Computed values

| Crystal | Space group | Case | Functional | Remark | Result |
|---|---|---|---|---|---|
| bcc V | - | neutral native vanadium interstitial, 32-atom cell, μi = μi(pure element) | GGA-PBE | doubtful: it includes the strain energy of another functional's geometry | formation energy 4.25 eV |
| Ga2AlNAs2 | Pm | neutral vacancy on the Al sublattice (V(Al)) (next to 4 As), calculated in a cell of 24 atoms | r2SCAN+rVV10 | - | calculated HOMO-LUMO gap 0.000 eV |